{"formula": "Na10SrSn12", "sg": "I-43m", "case": "neutral point defect V_{Na} (16-fold site), pure-element reservoirs, 46-atom supercell", "xc": "DFT-r2SCAN", "formation energy [eV]": 1.85}
{"formula": "ordered Ga0.5Al0.5N(010) surface", "sg": "Pna2_1", "case": "thickness t = 9.4 Å", "xc": "EV93", "ionisation energy [eV]": 5.32}
{"formula": "Ba4Sr2Ca3(010) surface", "sg": "C2/m", "case": "thickness t = 9.3 Å", "xc": "DFT-HSE06", "remark": "doubtful: it includes the strain energy of another functional's geometry", "surface energy σ [J/m^2]": 0.34}
{"formula": "CaTiF6(100) surface", "sg": "C2/m", "case": "thickness t = 8.2 Å", "xc": "DFT-PBEsol", "calculated band gap Eg [eV]": 4.86}
{"formula": "TiTa6W5", "sg": "Immm", "xc": "DFT-PBEsol", "lowest zone-centre optic mode frequency (negative when imaginary) [cm⁻¹]": 110.5}
{"formula": "Ga6NP2As3", "sg": "C2", "case": "neutral As interstitial, 36-atom cell, from the pure elements", "xc": "vdW-DF-C09", "remark": "doubtful: it includes the strain energy of another functional's geometry", "formation energy [eV]": 3.67}
{"formula": "Hf6VAs2", "sg": "P-62m", "case": "(10-10) surface, 19.1 Å film", "xc": "TASK", "electron work function [eV]": 3.16}
{"formula": "ScHfAg(010) surface", "sg": "Pnma", "case": "thickness t = 9.5 Å", "xc": "DFT-HSE06", "remark": "doubtful: it includes the strain energy of another functional's geometry", "surface energy σ [J/m^2]": 1.53}
{"formula": "Sr2PbO4-type Cd2SnO4", "case": "point defect Ge_{Cd}, on 1 of 8 sublattice sites", "xc": "DFT-r2SCAN", "cell parameter a [Å]": 5.693, "b lattice parameter [Å]": 9.810, "c [Å]": 3.205, "average bond length at the dopant site (6 nearest neighbors) [Å]": 2.415, "relative change in volume per atom [%]": 0.769}
{"formula": "Sc3Ni4Ge2Si2", "sg": "Immm", "xc": "DFT-r2SCAN", "cell parameter a [Å]": 3.831, "b lattice parameter [Å]": 6.484, "c [Å]": 12.78}
{"formula": "Ga5AlN5P", "sg": "Cm", "xc": "DFT-PBEsol", "ΔHf [eV atom⁻¹]": -0.56}
{"formula": "ordered Ga0.4Al0.6P0.6Sb0.4", "sg": "Cm", "case": "point defect Mg_{Ga} (site 1 of 2), on 1 of 6 sublattice sites", "xc": "DFT-PBEsol", "substitution energy [eV]": 0.00}